First-principles data

With HISS, we obtain for Au2CuSn in R3m a lowest zone-centre optic mode frequency (negative when imaginary) of 69.97 cm⁻¹.